Computed values

Rb3MgH5 (Immm) by DFT-r2SCAN → net spin moment 0.00 μ_B/atom
PaB2 (P6/mmm) by DFT-PBE → net spin moment 0.00 μ_B/atom